Crystal & Symmetry & Method & Calculated band gap [eV] \\
\hline
tetragonal TcK2OCl4 & #123 & HSE06 & 2.18 \\